{"formula": "amorphous Al₂O₃ with 7.2 OH groups/nm²", "case": "B atom (bonded to 3 C, and to O of the surface) of intact adsorbed BMe3, adsorbed at an areal density of 0.90/nm²", "xc": "r2SCAN+rVV10", "remark": "one small patch, and a learned potential made the glass; the surface is metastable, as it has a lower form", "shortest B–C bond length [Å]": 1.61, "longest B–C bond length [Å]": 1.63, "B–O bond length to the surface [Å]": 1.64, "vertical distance above the highest heavy atom of the adsorbate-free surface [Å]": 0.7}